Computed values

Formula & Symmetry & System & Method & Nearest-neighbor distance averaged over all atoms [angstrom] & Average distance from the Se site to its first coordination shell [angstrom] \\
\hline
HgSe2 & Pa-3 & on the lattice of HgS2 & DFT-PBE & 2.491 & 2.355 \\